Calculations on the (001) face of Pd₅S₂ (C2/c, No. 15) (8.0 Å thin film) with DFT (r2SCAN) yield a surface energy σ of 0.84 J/m^2.
With hybrid DFT (HSE06), we obtain for a neutral As antisite on the Sb site in B₄PAs₂Sb (Pmm2, No. 25) (32 atoms per supercell) a calculated widest DOS gap near the Fermi level EF of 1.382 eV and a calculated gap between the highest occupied and lowest unoccupied levels of 1.382 eV.
With hybrid DFT (HSE06), we obtain for Cu₂HfTe₃ (P1̄, No. 2) a calculated widest DOS gap near the Fermi level EF of 0.589 eV and a calculated gap between the highest occupied and lowest unoccupied levels of 0.589 eV.
Calculations on Zr6N2O (Pnnm) with MACE-MPA-0 (machine-learned potential) yield an average volume per atom of 16.1 Å³ per atom.
With HSE06+BSE, we obtain for the (110) face of CsAuC₂ (P4/mmm, No. 123) (6.7 Å thin film) a lowest direct exciton binding energy of 1.411 eV and a first bright exciton energy EX of 1.705 eV.
Calculations on ordered Ge₀.₅Sn₀.₂₅Si₀.₂₅O₂ (P1̄, No. 2) with MACE-MPA-0 (machine-learned potential) yield a bulk elastic modulus of 213 GPa.
With hybrid DFT (HSE06), we obtain for a neutral Rh vacancy in HfRhSi (Pnma) (24-atom cell) a DOS within ~0.4 eV of EF of 0.472 states/eV per atom.
With DFT (r2SCAN), we obtain for TiW₃ (R3̄m, No. 166) a formation energy of -0.05 eV/atom.
With HSE03, we obtain for a 2D sheet of HfZr₂STe₅ (Cm, No. 8) (thickness of 2 layers) a DOS within ~0.2 eV of EF of 0.159 states/eV per atom.
Calculations on a neutral Al vacancy (next to 3 As and 1 Sb) in Al3AsSb2 (P63mc) (48-atom cell, from the pure elements) with DFT (r2SCAN) yield a defect formation enthalpy ΔHf of 3.46 eV.
With r2SCAN+SOC, we obtain for a neutral In antisite on the Au site (site 1 of 5) in Au₁₂CuIn₃ (P4/mmm, No. 123) (32 atoms per supercell) (remark: doubtful) a DOS within ~0.4 eV of EF of 0.336 states/eV per atom.
With DFT (r2SCAN), we obtain for Mn substituting for Sn in Sc3SnO (C2/m) (1 in 6) (remark: doubtful) a substitutional energy of 0.95 eV.
Calculations on the (112̄0) face of BeCdZnTe₃ (P3m1, No. 156) (8.5 Å thin film) with hybrid DFT (HSE06) yield a calculated E_gap of 2.70 eV.
With DFT (r2SCAN), we obtain for La4Co2PdAuC2 (I4/mmm) a calculated E_gap of 0.00 eV.
Calculations on the neutral H interstitial in TlMnSbI₆ (P312, No. 149) (27-atom supercell, elemental reference states) with DFT (r2SCAN) yield a defect formation enthalpy ΔHf of 1.34 eV.
With LAK, we obtain for a neutral missing Zr atom (8-fold site) in Zr₃SiO₈ (I4̄2m, No. 121) (24 atoms per supercell) a total spin magnetic moment of the cell of 4 Bohr magnetons and a largest local magnetic moment (spin contribution) of 0.488 Bohr magnetons.
Calculations on Rb₃TlLa₂In₂O₈ (C2/m, No. 12) with DFT (r2SCAN) yield an average volume per atom of 17.6 Å³ per atom.
With r2SCAN+SOC, we obtain for the (101̄1) face of Pt₃Cu₂ (R3̄m, No. 166) (9.4 Å thin film) (remark: doubtful: it includes the strain energy of another functional's geometry) a surface energy σ of 2.04 J/m^2.
Calculations on the (010) face of Au₃In₅Sb (Imm2, No. 44) (7.0 Å thin film) with BEEF-vdW yield a DOS within ~0.2 eV of EF of 0.458 states/eV per atom.
With AM05, we obtain for a (100) thin film of Zr₂Ge (~10 Å thick, outermost Zr replaced by Hf) a DOS within ~0.2 eV of EF of 1.065 states/eV per atom.
Calculations on MgSc₅Cu₄Ni₂ (Cm, No. 8) with PET-OMat-S (machine-learned potential) yield a bulk elastic modulus of 92 GPa.
Calculations on Ag substituting for Si in Zr2Si (I4/mcm) (1 in 8) with MVS yield a DOS within ~0.4 eV of EF of 0.592 states/eV per atom.
With DFT (r2SCAN), we obtain for FeCo3Ni2 (P3m1) a formation energy of 0.00 eV/atom.
With DFT (PBEsol), we obtain for BaMgSi (Pnma, No. 62) a lattice parameter a of 8.139 Å, a lattice parameter b of 4.761 Å, a c of 8.259 Å, a density of 3.937 g cm⁻³, a mean nearest-neighbor separation of 3.001 Å and a min. internuclear distance of 2.838 Å. Experiment gives BaMgSi (anti-PbFCl type, P4/nmm) a density of 3.81 g/cm³ (directly measured density).
With hybrid DFT (HSE06), we obtain for Pb substituting for P (site 6 of 8) in BaP₁₀ (Cmc2₁, No. 36) (on 1 of 60 sublattice sites) a substitutional energy of 1.74 eV.
Calculations on Sr3GaO (Pm-3m) with hybrid DFT (HSE06) yield an average volume per atom of 27.1 Å³ per atom.
Calculations on a 2D sheet of γ-InSe (thickness of 3 layers) with SCAN+rVV10 yield a directionally averaged hole effective mass (harmonic mean) of 3.282 m₀.
With rVV10, we obtain for Tl₂ReBr₆ (C2/m, No. 12) (remark: not the ground state; without LO-TO splitting) a highest phonon wavenumber at q = 0 (without LO–TO splitting) of 206 cm-1.
With DFT (PBEsol), we obtain for Sn substituting for Al in Ti₃Ir₂NiAl₃ (P6̄2m, No. 189) (on 1 of 9 sublattice sites) a DOS within ~0.4 eV of EF of 0.467 states/eV per atom.
Calculations on the (112̄0) face of ordered In₀.₅Ga₀.₅F₃ (R3̄, No. 148) (12.9 Å thin film) with DFT (r2SCAN) yield a surface energy σ of 0.85 J/m^2.
Calculations on the (111) face of Y₆Al₂O (Fm3̄m, No. 225) (5.5 Å thin film) with HISS yield a vacuum work function of 3.84 eV.
With DFT-LDA, we obtain for SrYSb (I4/mmm, No. 139) (remark: doubtful: it includes the strain energy of another functional's geometry) a formation energy of -0.88 eV/atom.